Computed values

strontium ruthenium thallium oxide Sr2RuTlO6 (space group C2/m, No. 12), La(Sr), substitution level 1/6 / r²SCAN (remark: not the ground state) / a 9.901 Å / cell parameter along the b axis 5.758 Å / cell parameter along the c axis 5.863 Å / average distance from the impurity site to the 5 nearest atoms 2.429 Å / change in average atomic volume 0.811 %
FePt2Ga intermetallic (space group I4/mmm, No. 139) / PBEsol / a 3.899 Å / cell parameter along the c axis 7.337 Å
stannite Cu2CdSiTe4 (space group I-42m), Zn substituting for Cu, 1 in 8 / r²SCAN / a 6.224 Å / cell parameter along the c axis 11.79 Å / average distance from the impurity site to the 4 nearest atoms 2.665 Å / change in average atomic volume 1.777 %
RbCl (space group R3m), Se substituting for Cl (site 2 of 2), 1 in 14 / HSE06 / a 4.649 Å / cell parameter along the c axis 24.04 Å / average distance from the impurity site to the 6 nearest atoms 3.448 Å / change in average atomic volume 1.604 %
L12 Pt3Sn, Au(Pt), Au doping level: 16.7% / r²SCAN / a 4.052 Å / average distance from the impurity site to the 12 nearest atoms 2.866 Å / change in average atomic volume 1.991 %
Ba3Ag8Ga3 (space group P-1), La substituting for Ba (17-fold site), 1 in 6 / r²SCAN / a 4.785 Å / cell parameter along the b axis 8.826 Å / cell parameter along the c axis 8.804 Å / average distance from the impurity site to the 17 nearest atoms 3.441 Å / change in average atomic volume -2.265 %
YZr2Zn9 intermetallic (space group C2/m, No. 12), Na(Zr), substitution level 1/6 / r²SCAN / a 9.088 Å / cell parameter along the b axis 5.243 Å / cell parameter along the c axis 8.876 Å / average distance from the impurity site to the 16 nearest atoms 3.138 Å / change in average atomic volume 0.321 %
Al2PAs (space group P3m1), Zn substituting for Al (site 5 of 8), 1 in 32 / r²SCAN / a 3.930 Å / cell parameter along the c axis 25.94 Å / average distance from the impurity site to the 4 nearest atoms 2.404 Å / change in average atomic volume -0.071 %